First-principles data

Formula; Symmetry; Method; Result
Cu2TiTe4; P-3m1; r²SCAN+D4; formation enthalpy -0.39 eV/atom
monoclinic MnTeO5; P21/c, no. 14; r²SCAN+U; bulk modulus B_0 148 GPa